First-principles data

compound	space group	case	method	remark	net spin magnetisation per cell [Bohr magnetons]	maximum site-projected spin moment [Bohr magnetons]
orthorhombic LaGaO3	-	copper on the gallium site, site fraction 1/8	DFT-PBEsol	-	2	0.909
rhombohedral β-CuCNS	-	antimony on the carbon site, site fraction 1/8	r2SCAN+rVV10	-	1	0.514
Li2MnBr5	Cm	tin on the manganese site, site fraction 1/4	DFT-PBEsol	doubtful: the moment doesn't fit the electron count, so bands are partly filled on this k-mesh	3.986	3.745
Sc2IrBiO8	Cmmm	neutral F interstitial, 24-atom cell	r2SCAN+D3(BJ)	not the ground state	3	0.705
AgCuO2	P63/mmc	neutral O vacancy, 32-atom cell	HISS	-	14	1.108
Cu2Te2O5Cl2	P-4	Br substituting for Cl, 1 in 8	r2SCAN+D4	not the ground state	8	0.659
tetragonal SrMoO4	-	scandium on the molybdenum site, site fraction 1/4	BEEF-vdW	-	3	0.553
Sc2PbZrO6	R3	neutral zirconium-on-scandium antisite (site 1 of 2), supercell of 70 atoms	r2SCAN+rVV10	-	1	0.147